Computed values

DFT-PBEsol predicts that a neutral Ag vacancy (VAg) (site 3 of 4) in orthorhombic AuAg₄Ga (Amm2) (pure-element reservoirs, 36-atom supercell) has a formation enthalpy of 0.73 eV.

TASK gives the (100) surface of La2Au2Ga (P4/mbm) (15.7 Å film) a density of states N(E) averaged over approximately EF ± 0.2 eV of 0.679 states/eV per atom.

DFT-PBEsol gives monoclinic ordered Sn₀.₅Ge₀.₅Se (Cm) an a of 7.023 Å, a unit cell dimension b of 4.056 Å and a lattice parameter c of 27.03 Å.

DFT-PBEsol gives orthorhombic K₄Na₂PSb (Amm2) an a of 10.55 Å, a unit cell dimension b of 5.401 Å, a lattice parameter c of 9.350 Å, a density of 2.214 g/cc, an average nearest-neighbor distance of 3.244 Å and a mean separation ⟨d⟩ between antimony and its 3 closest neighbors of 3.117 Å.